r2SCAN+rVV10 predicts that a top Al atom (originally bonded to 6 F) carrying 3 acnac (the surface has 3 F fewer; acnac = 4-iminopent-2-en-2-olate) on α-AlF3(01-12) at its sixfold site (1.92 nm² cell) (remark: a state may be metastable; crowded by its periodic images) has a Bader atomic charge of Al of 2.62 e, a Σq_Bader over the ligands of -2.42 e, an outward atomic displacement of Al of 0.81 Å, a shortest Al–surface bond length of 1.79 Å and a number of unbroken bonds between the Al atom and the surface of 2.